First-principles data

compound; symmetry; system; theory; remark; result; observed
LiBiBr4; -; freestanding sheet; DFT (PBEsol); -; m_e* 0.37 m₀; -
RbCdBr3 (rubidium cadmium tribromide); P63/mmc, #194; -; DFT (PBEsol); without LO-TO splitting; highest Γ-point phonon frequency 186 cm^-1; -
InAlO3; Cc; +3% uniaxial strain along [010]; DFT (PBE); -; "strain energy E_s 3.566 meV per atom; σ (uniaxial, tension positive) 2.590 GPa"; -
SnSrTi2O6; P4mm; -; PW91; doubtful; m_e* 0.71 m₀; -
NiCu; Pm-3m, #221; -; DFT-LDA; doubtful; average DOS within approximately ±0.2 eV of the Fermi level 1.256 states/eV per atom; -
SiO2; Ima2; -; DFT (PBEsol); -; "lattice parameter a 9.830 angstrom; unit cell dimension b 8.638 angstrom; unit-cell parameter c 5.147 angstrom; density ρ 1.826 g/cm3; average nearest-neighbor distance ⟨d_NN⟩ 1.615 angstrom; distance from oxygen to the closest atom in its first coordination shell 1.609 angstrom"; SiO2 (amorphous, fused quartz): density 2200 kg/m³ (298 K)
BiAsSe2Te; -; freestanding sheet; HSE06@PBE; doubtful; EA 4.72 eV; -
SrNb3C6; R3m, #160; -; r2SCAN meta-GGA; -; average DOS within approximately ±0.2 eV of the Fermi level 0.375 states/eV per atom; -
Ba2TiNbS6; P-3m1, #164; -; r2SCAN meta-GGA; -; average DOS within approximately ±0.2 eV of the Fermi level 0.098 states/eV per atom; -
SnSi5Ge6; Pmm2, #25; -1.5% uniaxial strain along [100]; PET-OMat-S (machine-learned potential); -; V/N 22.9 Å^3/atom; -
fcc cobalt metal; -; -; DFT-LDA; -; bulk modulus B_0 260 GPa; bulk modulus 187 GPa (fcc)
ferruccite (sodium borofluoride); Cmcm, #63; -; DFT (PBE); -; m_e* 0.64 m₀; -